Calculated properties

When half-Heusler HoAuSn (110) covered by cubic CaF2 (110) is calculated with r2SCAN+rVV10, the interface separation energy is 0.984 J/m^2, the d_min (film–substrate) is 2.15 angstrom and the dipole-induced potential shift at the interface is -1.77 eV. We ran r2SCAN+rVV10 on tetragonal KGa3 (112) covered by cubic KMgF3 (100) and found that its interface separation energy is 0.441 J/m^2, its d_min (film–substrate) is 2.65 angstrom and its dipole-induced potential shift at the interface is -0.0711 eV. When hexagonal InGaO3 (10-12) covered by cubic BP (110) is calculated with r2SCAN+rVV10, the interface separation energy is 2.83 J/m^2, the d_min (film–substrate) is 1.50 angstrom and the dipole-induced potential shift at the interface is -0.216 eV. We ran r2SCAN+rVV10 on tetragonal FeGa3 (001) covered by hexagonal TaB2 (10-12) (remark: this method failed a lab check: work of separation) and found that its interface separation energy is 3.28 J/m^2.